Simulation summary

Formula  Symmetry  Case  Functional  Remark  Result
β-Si3N4(0001) (surface groups per nm²: 6.0 Si-H, 6.0 NH)  -  reaction Si-H* + aniline → Si-NHPh* + H2, 1.50 nm² surface unit cell, gas-phase pressure of 10 Pa  transition-state theory on optB88-vdW//r2SCAN+rVV10  r2SCAN+rVV10 missed its lab check on sticking probabilities  Arrhenius activation energy of the reaction from the adsorbed state (250 °C) 2.25 eV; log10 of the rate constant of the reaction from the adsorbed state in s⁻¹ (250 °C) -9.5; log10 of the reverse rate constant in s⁻¹ (250 °C) -12.8; log10 of the reaction probability per collision (250 °C) -20.3
amorphous Ta2O5 with 4.7 OH per nm²  -  reaction O-H* + HfI4 → O-HfI3* + HI, 1.27 nm² cell  r2SCAN+rVV10  this method missed its lab check on barriers; includes a surface proton's move; one patch of a glass that a learned potential made; the slab has a lower form  activation barrier (from the adsorbed state) 0.79 eV
NH3 adlayer on the Si-terminated C49-TiSi2(021) surface (a < c < b)  -  lateral cell area: 1.36 nm²  optB88-vdW//rev-vdW-DF2  not checked against measurements  mean adsorption energy per adsorbate (negative if bound) (0.7 per nm²) -0.75 eV; mean adsorption energy per adsorbate (negative if bound) (3.7 per nm²) -0.51 eV; mean adsorption energy per adsorbate (negative if bound) (5.9 per nm²) -0.32 eV
Ge–Ge oxidation by Cl2(aq) in the Ge(GeH3)(OH)2-GeH3 cluster model of Ge  -  microsolvated by 3 additional waters, 1 mol/L etchant, concerted oxidation  ωB97M-V/C-PCM//B3LYP-D4  this method missed its lab check; the change with temperature is unreliable; ωB97M-V's barriers for Ge and SiGe are far above those from measured etch rates  log10 of the Eyring rate per bond in s⁻¹ (80 °C, 1 mol/L of etchant) -2.8
SiON wet-etch step in which HF2⁻ cleaves the Si-O bond of the model cluster Si(NH2)(OH)2-OSiH3 in water  -  3 added explicit waters, c(etchant) = 1 mol/L, along the associative path  ωB97M-V/C-PCM//B3LYP-D4  this method missed its lab check; probably overstates the barrier, as another protonated group would leave first  Gibbs energy barrier at 25 °C (largest rise from the reactants or any minimum reached first) 55.5 kJ/mol; log10 of the Eyring rate per bond in s⁻¹ (25 °C, 1 mol/L of etchant) 3.1
amorphous 3:1:2 indium-gallium-zinc oxide  -  O atom (bonded to 1 In and 2 Zn; to 2 In and 2 Zn without the defect; 1.99 Å from the defect) at interstitial H (charge -1; as a hydroxyl; nearest metals Zn at 2.3 Å, Zn at 2.5 Å, In at 2.8 Å, In at 2.8 Å and Zn at 2.9 Å)  r2SCAN  such values missed their lab check; a learned potential made the glass; it may ionize in a larger cell; metals trap two of the electrons, and in HSE06 such forms are almost never as stable as charge +1  quadrupole coupling C_Q of ¹⁷O 2.76 MHz; field-gradient asymmetry η 0.85
elemental silicon  Fd-3m, no. 227  shear displacement of 1/2[1-10] across the (111) slip plane, slip between the widely spaced atomic planes (shuffle)  HSE06 on r2SCAN geometries  not checked against measurements; the cell has little or no gap  unstable stacking fault energy (also relaxed sideways) 1855 mJ/m²
gaseous Ru(CO)3(thf)⁻  -  doublet, anion of: tricarbonyl(tetrahydrofuran)ruthenium  ωB97X-D3(BJ)  -  shortest Ru-C distance (center to ligand) 1.837 Å; longest Ru-C distance (center to ligand) 1.877 Å; Ru-O distance (center to ligand) 2.467 Å; smallest C-Ru-C angle 96 degrees; largest C-Ru-C angle 121 degrees; smallest C-Ru-O angle 112 degrees
La2Pd2Pb  P4/mbm, no. 127  at the r2SCAN equilibrium geometry  HSE06 + Boltzmann transport with a constant relaxation time  the same calculation in r2SCAN missed its lab check on Hall coefficients for a constant mean free path; the mean Hall coefficient's sign depends on the scattering that is assumed  ordinary weak-field Hall coefficient at 295 K (negative if electron-like) (field along a) 2.85 ×10⁻¹⁰ m³/C; ordinary weak-field Hall coefficient at 295 K (negative if electron-like) (field along c) -0.050 ×10⁻¹⁰ m³/C; ordinary weak-field Hall coefficient at 295 K (negative if electron-like) (averaged over directions) 1.88 ×10⁻¹⁰ m³/C
amorphous 2:1:1 indium-gallium-zinc oxide  -  Zn atom (bonded to 4 O; 3.05 Å from the defect) at interstitial H (charge -1; as H on metal; nearest metals In at 1.8 Å, In at 2.3 Å, Zn at 2.4 Å, Zn at 3.0 Å and Zn at 3.1 Å)  LAK on r2SCAN geometries  such values missed their lab check; a learned potential made the glass; usually not the lowest form at this charge  quadrupole coupling C_Q of ⁶⁷Zn -19.7 MHz
low-density amorphous InGaZnO4 (4.75 g/cm³)  -  O atom (neighbours Zn at 1.89 Å (which has 3 O), Zn at 1.96 Å (4 O), In at 2.08 Å (3 O); 4.04 Å from the defect) at an O vacancy (charge +1; the missing O was bonded to 2 In and 1 Zn; nearest metals In at 2.1 Å, Zn at 2.5 Å, In at 2.5 Å, Ga at 3.1 Å and Ga at 3.6 Å)  HSE06 on r2SCAN geometries  a learned potential made the glass; this form is never the stable one in HSE06  net s spin on the atom (in its PAW sphere) 0.007 electrons; net p spin on the atom (in its PAW sphere) 0.058 electrons
amorphous Ga2O3  -  Ga atom (neighbours O at 1.84, 1.86, 1.86 and 1.86 Å; nearest metal Ga at 3.08 Å; 4.13 Å from the defect) at an O vacancy holding one H (charge 0; as H on metal; the missing O was bonded to 3 Ga; nearest metals Ga at 1.7 Å, Ga at 1.9 Å, Ga at 2.1 Å, Ga at 2.8 Å and Ga at 3.1 Å)  HSE06 on r2SCAN geometries  not checked against measurements; a learned potential made the glass; this method's Ga and In couplings were 30 to 70% too small in two measured radicals; the isotropic part lacks core polarization; this form is never the stable one in HSE06  isotropic ⁶⁹Ga hyperfine coupling 210 MHz; principal ⁶⁹Ga hyperfine value (smallest in size) 203 MHz; principal ⁶⁹Ga hyperfine value (middle in size) 204 MHz; principal ⁶⁹Ga hyperfine value (largest in size) 223 MHz